DFT results

With r2SCAN+rVV10, we obtain for V2WSe6 (C2/m, #12) a mean V Bader volume of 9.6 Å³, a mean W Bader volume of 14.3 Å³ and a mean Se Bader volume of 25.6 Å³. With r2SCAN, we obtain for BaMg2Au4Zn (R-3m, #166) an electric field gradient Vzz at Ba of -6.29 ×10²¹ V/m², a ηQ(Ba) of 0.00, a magnitude of the Ba quadrupole coupling constant of 35.9 MHz, a position of the highest-frequency peak in the barium NQR spectrum of 17.9 MHz, an electric field gradient Vzz at Mg of 1.28 ×10²¹ V/m² and a ηQ(Mg) of 0.00. Calculations on Y2Pd3AgSi4 (P-4m2, #115) with r2SCAN yield a distance between the nearest palladium and silicon atoms of 2.39 Å, a distance between the nearest silver and silicon atoms of 2.52 Å and a distance between the nearest yttrium and silicon atoms of 3.15 Å. Calculations on Sr2AgSn (Fm-3m) with r2SCAN yield an average net Bader charge per Sr atom of 1.33 e, an average net Bader charge per Ag atom of -0.90 e and an average net Bader charge per Sn atom of -1.75 e. Calculations on InTiIrO6 (P42nm) with r2SCAN shifted to the HSE06 gap yield an ordinary refractive index at 589 nm of 3.76 and a refractive index along the c axis at 589 nm of 2.94. Calculations on Sr6AgZn (I4/mmm, #139) with r2SCAN yield a distance between the nearest strontium and silver atoms of 3.40 Å, a distance between the nearest strontium and zinc atoms of 3.40 Å and a dNN(Sr–Sr) of 3.73 Å. Calculations on BaAuGa2Ge (I-4m2) with r2SCAN yield an average net Bader charge per Ba atom of 1.27 e, an average net Bader charge per Au atom of -0.95 e, an average net Bader charge per Ga atom of 0.05 e and an average net Bader charge per Ge atom of -0.42 e. Calculations on Li3CmBi2 (P-3m1) with HSE06 yield a theoretical Eg of 0.0 eV.